First-principles data

cubic SrF2 (110)/monoclinic Gd3BiO3 (100), coincidence cell 2 was studied in r2SCAN+rVV10 with HSE06 band edges (remark: 4f levels left out), where its valence band lineup (SrF2 measured from Gd3BiO3) equals -7.41 eV and its conduction band lineup (SrF2 measured from Gd3BiO3) equals 1.04 eV.
cubic TiN (100) covered by hexagonal ZrNi3 (10-10) was studied in r2SCAN+rVV10, where its separation work equals 2.57 J/m², its shortest interatomic distance across the interface equals 1.91 Å and its contact potential difference (CPD) equals 2.07 eV.
Within r2SCAN+rVV10, P63/mmc Nb2GaC(0001) on Pbca HfO2(010) (remark: this method failed a lab check: work of separation) is found to have a separation work of 3.07 J/m².
Fm-3m PbSe(100) on Pmc21 ScAlN2(010) [wurtzite (10-10)] was studied in r2SCAN+rVV10 with HSE06 band edges, where its valence band lineup (PbSe measured from ScAlN2) equals 1.23 eV and its conduction band lineup (PbSe measured from ScAlN2) equals -2.67 eV.
monoclinic Mg3P2O8 (011) covered by wolframite-type ZnWO4 (110), coincidence cell 2 was studied in r2SCAN+rVV10, where its separation work equals 0.703 J/m², its shortest interatomic distance across the interface equals 1.97 Å and its interfacial dipole shift equals -0.866 eV.
Within r2SCAN+rVV10, tetragonal Sr2ZnN2 (001) covered by monoclinic Gd3BiO3 (100) is found to have a separation work of 1.09 J/m², a shortest interatomic distance across the interface of 2.25 Å and an interfacial dipole shift of 2.46 eV.
Within r2SCAN+rVV10 with HSE06 band edges, Fm-3m NiSi2(110) on F-43m BP(110) (remark: this method failed a lab check: a barrier's change between two metals on one substrate) is found to have an Ec − EF at the interface of 1.21 eV and an EF − Ev at the interface of 0.742 eV.
R-3m PtCoO2(01-12) on Fdd2 Ba3P4(110) was studied in r2SCAN+rVV10 with HSE06 band edges (remark: this method failed a lab check: a barrier's change between two metals on one substrate), where its Ec − EF at the interface equals 0.724 eV and its EF − Ev at the interface equals 0.346 eV.
Within r2SCAN+rVV10, tetragonal CuInSe2 (101) covered by foordite SnNb2O6 (100) is found to have a separation work of 0.316 J/m², a shortest interatomic distance across the interface of 2.57 Å and an interfacial dipole shift of -0.602 eV.
the IrO2 (110)–1L WSSe (Se side down) interface was studied in r2SCAN+rVV10, where its work per unit area to rigidly separate the interface equals 0.627 J/m², its vertical separation dz at the interface equals 2.17 Å, its contact work function equals 6.06 eV and its vacuum level shift on adding the 2D layer equals -0.191 eV.
Within r2SCAN+rVV10, the 2D heterostructure WSTe/MoSeS (remark: unreliable, as it has next to no gap) is found to have an adhesion energy of 18.6 meV Å⁻², an interfacial distance of 3.63 Å and a dipole-induced potential step at the interface of -0.331 eV.
the 2D heterostructure YOBr/HfNI was studied in r2SCAN+rVV10 with HSE06 band edges, where its conduction band lineup (YOBr measured from HfNI) equals 1.71 eV.
Measurements on Sr2Nb2O7 (layered perovskite, Cmc21) find a band gap of 3.9 eV. Within HSE06 with spin-orbit coupling, cubic strontium pyroniobate (space group Fd-3m, #227) is found to have a calculated bandgap energy of 2.2 eV.
Within HSE06 with spin–orbit coupling, an AlAs1−xPx (x = 0.1875)/Al0.5625Ga0.4375As0.3125P0.6875 heterostructure grown on GaAs(110) is found to have a conduction band lineup (Al0.5625Ga0.4375As0.3125P0.6875 measured from AlAs0.8125P0.1875) of 0.0993 eV, a valence band lineup (AlAs0.8125P0.1875 measured from Al0.5625Ga0.4375As0.3125P0.6875) of -0.114 eV, a calculated energy gap of AlAs0.8125P0.1875 of 1.99 eV and a calculated energy gap of Al0.5625Ga0.4375As0.3125P0.6875 of 1.97 eV.
a ZnxCd1−xSe (x = 0.375)/Zn0.5625Cd0.4375S0.25Se0.5625Te0.1875 heterostructure grown on InP(001) was studied in HSE06 with spin–orbit coupling, where its conduction band lineup (Zn0.5625Cd0.4375S0.25Se0.5625Te0.1875 measured from Zn0.375Cd0.625Se) equals 0.205 eV, its valence band lineup (Zn0.375Cd0.625Se measured from Zn0.5625Cd0.4375S0.25Se0.5625Te0.1875) equals -0.215 eV, its calculated energy gap of Zn0.375Cd0.625Se equals 1.62 eV and its calculated energy gap of Zn0.5625Cd0.4375S0.25Se0.5625Te0.1875 equals 1.61 eV.
rhombohedral GeSb2Te4 (0001)/trigonal Ag2BaS2 (0001) was studied in r2SCAN+rVV10 with HSE06 band edges, where its valence band lineup (GeSb2Te4 measured from Ag2BaS2) equals 0.476 eV and its conduction band lineup (GeSb2Te4 measured from Ag2BaS2) equals -1.28 eV.